| compound | space group | case | functional | remark | result |
|---|---|---|---|---|---|
| Rh8Pt | I4/mmm | - | SevenNet-0 (machine-learned potential) | without LO-TO splitting | top optical phonon 212 cm-1 |
| Cu2HfSe3 | C2/m | (110) surface, 7.5 Å film | HSE06 | - | surface energy 0.4 J/m2 |
| Ba3SrAu4 | Im-3m | neutral Sr interstitial, 32-atom cell, from the pure elements | r2SCAN | - | defect formation energy 2.6 eV |
| In2Ga3BAs6 | No. 25 | V_{In}⁰ center (site 1 of 2), relative to the pure elements, supercell of 24 atoms | r2SCAN | - | defect formation energy 2.8 eV |
| WSi | No. 129 | (0 0 1)-oriented surface, 11.2 Å slab | r2SCAN | - | mean distance to the nearest neighbour 2.540 Å; distance between the film's outermost nuclei 9.267 Å; shortest distance between two atoms 2.522 Å |
| MgTaNi2 | P4/mmm | Ti substituting for Ta, 1 in 8 | PBEsol | - | density of states within about 0.4 eV of the Fermi level 0.700 states/eV per atom |
| cubic InN | - | Pt_{In} center, substituted fraction x = 1/27 | r2SCAN+rVV10 | doubtful: the run may have ended in a false, metastable or unconverged electronic or spin state | net spin moment of the cell 1 μB; largest spin moment on one atom 0.432 μB |
| Ti4Pt3NiGe4 | P-4m2 | - | MACE-MPA-0 (machine-learned potential) | - | bulk modulus 154 GPa |
| Pd3InSn2 | C2/m | Zn substituting for In, 1 in 6 | PBEsol | - | substitution energy 0.5 eV |
| SnSi3C | Cm | - | r2SCAN | - | lattice constant a 6.434 Å; lattice constant b 3.715 Å; lattice constant c 15.68 Å |
| SrAg2GeS4 | No. 23 | Na_{Ag} center, substituted fraction x = 1/8 | WC | doubtful: it includes the strain energy of another functional's geometry | substitution energy -1.7 eV |
| WRu2Al | No. 123 | (1 1 0)-oriented surface, 8.4 Å slab | OFR2 | - | work function 4.8 eV |
| FrSnBr3 | Pm-3m | Al substituting for Sn, 25% Al | DD-r2SCANH | doubtful | theoretical widest gap near the Fermi level 0.684 eV; net spin moment of the cell 0.500 μB; largest spin moment on one atom 0.127 μB |
| Pt2GeSn | Pmmn | - | SevenNet-l3i5 (machine-learned potential) | - | energy of formation -0.5 eV/atom |
| PbCd2Hg2Se5 | No. 1 | V_{Se}⁰ center (next to 1 Cd, 1 Hg and 2 Pb), relative to the pure elements, supercell of 30 atoms | PET-MAD-S 1.6 (machine-learned potential) | - | defect formation energy 1.3 eV |
| Zr3Ge3N8 | Imm2 | neutral N vacancy (next to 3 Ge and 1 Zr), 28-atom cell | HSE06 | - | theoretical widest gap near the Fermi level 0.236 eV; theoretical gap between filled and empty levels 0.000 eV |